Simulation summary

Formula & Theory & Remark & Result \\
\hline
RuOF4 adsorbed on Ru(0001) & rev-vdW-DF2 & - & ΔE_ZPE,ads -0.02 eV; q_Bader(ads) -1.75 e; adsorption-induced work function change at a coverage of one adsorbate per 1.02 nm² 1.15 eV; ω_max of the adsorbate (harmonic) 601 cm-1 \\
adsorbed HCN on the Mo–Si-terminated t-MoSi₂(110) surface (t = tetragonal) & rev-vdW-DF2 & - & ΔE_ZPE,ads 0.09 eV; q_Bader(ads) -1.85 e; adsorption-induced work function change at a coverage of one adsorbate per 1.25 nm² 0.09 eV; ω_max of the adsorbate (harmonic) 2975 cm-1 \\
SiH₃CH₃ on Cu(111) & rev-vdW-DF2 & - & ΔE_ZPE,ads -0.03 eV; q_Bader(ads) -0.01 e; adsorption-induced work function change at a coverage of one adsorbate per 0.9 nm² -0.59 eV; ω_max of the adsorbate (harmonic) 3025 cm-1 \\
N₂* on TiSi₂(131) (C54 phase, Si/Ti termination, cell with a < b < c) & rev-vdW-DF2 & - & ΔE_ZPE,ads 0.06 eV; q_Bader(ads) -0.85 e; adsorption-induced work function change at a coverage of one adsorbate per 1.11 nm² 0.32 eV; ω_max of the adsorbate (harmonic) 1653 cm-1 \\
AlH(N(CH₃)₂)2 on the Al/Co-terminated CoAl(110) surface & rev-vdW-DF2 & some starts fell apart, so it may be short-lived & ΔE_ZPE,ads 0.05 eV; q_Bader(ads) -0.02 e; adsorption-induced work function change at a coverage of one adsorbate per 0.91 nm² -1.22 eV; ω_max of the adsorbate (harmonic) 2994 cm-1 \\
SiH₂Cl₂ on W(110) & rev-vdW-DF2 & some starts fell apart, so it may be short-lived & ΔE_ZPE,ads -0.04 eV; q_Bader(ads) -0.80 e; adsorption-induced work function change at a coverage of one adsorbate per 1.14 nm² 0.12 eV; ω_max of the adsorbate (harmonic) 1600 cm-1 \\
CH₃CH₂CH₃ adsorbed on the Al/Ir termination of IrAl(110) & rev-vdW-DF2 & - & ΔE_ZPE,ads -0.02 eV; q_Bader(ads) 0.00 e; adsorption-induced work function change at a coverage of one adsorbate per 1.02 nm² -0.38 eV; ω_max of the adsorbate (harmonic) 2994 cm-1 \\
CH₃CH₂I on Mo(110) & rev-vdW-DF2 & - & ΔE_ZPE,ads -0.02 eV; q_Bader(ads) -0.10 e; adsorption-induced work function change at a coverage of one adsorbate per 1.12 nm² -0.81 eV; ω_max of the adsorbate (harmonic) 3040 cm-1 \\